{"formula": "In3Ga3Se2STe3", "case": "sheet", "xc": "DFT (PBE)", "remark": "doubtful: it includes the strain energy of another functional's geometry", "alloy formation energy referenced to the corresponding InGaSeTe and InGaSTe sheets [meV atom⁻¹]": -1.815}
{"formula": "ordered In0.5Ga0.5Se0.25S0.25Te0.5", "case": "two-dimensional crystal", "xc": "PET-MAD-S 1.6 (machine-learned potential)", "remark": "doubtful: the cell and its end members may not have kept one structure", "alloy formation energy referenced to the corresponding InGaSeTe and InGaSTe sheets [meV atom⁻¹]": -0.260}